r2SCAN0 predicts that Ge₄NiPt₃Zr₄ [No. 160] has a theoretical minimum direct energy gap of 2.562 eV.
r2SCAN predicts that Cl₂LiTl [No. 63] (+1.5% isotropic strain within the (010) plane) has a theoretical minimum direct energy gap of 4.228 eV.
HSE06 predicts that Br₃ClCsCu₂Tl [No. 1] (+1.2% isotropic strain within the (001) plane) has a theoretical minimum direct energy gap of 3.986 eV.
PBEsol gives cristobalite-type NOP [No. 24] (+2% (010) biaxial strain, out-of-plane dimension fixed) a theoretical minimum direct energy gap of 5.186 eV.
GLLB-SC predicts that Mg3PI3 [Pm] has a theoretical minimum direct energy gap of 4.716 eV.
HSE06 predicts that B1 strontium monoxide (+1.5% [001] uniaxial strain) has a theoretical minimum direct energy gap of 4.829 eV. In the lab, unstrained SrO (NaCl type, Fm-3m) shows a smallest direct gap of 5.79 eV (single crystal, 2 K, direct gap at X point).
DD-RSH-CAM gives Cs₂N₂Se [No. 166] a theoretical minimum direct energy gap of 3.129 eV.
PBEsol0 predicts that ordered ZnSe₀.₇₅Te₀.₂₅ [No. 8] has a theoretical minimum direct energy gap of 2.471 eV.